Calculated properties

r²SCAN predicts that CdHgS2 in P-4m2 (remark: without LO-TO splitting) has a highest optical phonon frequency at Γ of 279 cm-1.
PET-OMAD-S (machine-learned potential) predicts that Ba2InVO6 in P4/mmm has a wavenumber of the lowest-lying optical phonon at the Brillouin zone centre (negative if imaginary) of -420.6 cm-1.
B3LYP predicts that ordered MoS1.5Te0.5 in P3m1 (+0.75% strain applied along the [0001] axis) has a calculated energy band gap of 1.14 eV.
r²SCAN predicts that AlB5N5P in P3m1 has an average DOS within approximately ±0.4 eV of the Fermi level of 0.263 states/eV per atom.
r²SCAN gives HfSn3O8 in Cmmm (at 3 GPa) an average volume per atom of 10.7 Å³ per atom.
GGA-PBEsol gives NaBiO3 in R3c an elastic modulus C33 of 145.8 GPa, an elastic modulus C44 of 67.61 GPa, a Poisson's ratio (Voigt–Reuss–Hill average) of 0.258, a polycrystalline longitudinal elastic wave velocity vl of 5.024 km s⁻¹, a shear sound speed (polycrystalline) of 2.869 km s⁻¹ and a Debye temperature (elastic) of 400.7 K.
SevenNet-l3i5 (machine-learned potential) predicts that CoIrCuAl in I-4m2 has an average volume per atom of 12.7 Å³ per atom.
RPBE gives PtNi2Si6 in I4/mmm (4.5 GPa) an average DOS within approximately ±0.2 eV of the Fermi level of 0.279 states/eV per atom.
HSE06@PBE gives a two-dimensional crystal of La2GeBr2 (under an in-plane biaxial strain of +0.8%) a calculated energy band gap of 0.84 eV.
DFT-LDA predicts that ordered ZnSe0.5Te0.5 in R3m (biaxially strained by +1% in the (0001) plane) has an average volume per atom of 25.3 Å³ per atom.
AM05 gives TiTa2 in Fd-3m an average DOS within approximately ±0.2 eV of the Fermi level of 2.209 states/eV per atom, an electron spin polarization in an energy window around EF of -11.42 % and a largest single-site spin moment (m_max) of 0.263 μB.
PBE+D3(BJ) predicts that AuGaF4 in Cmmm (remark: doubtful: the gap is so narrow that the bands may be inverted) has an average electron effective mass of 0.62 m0.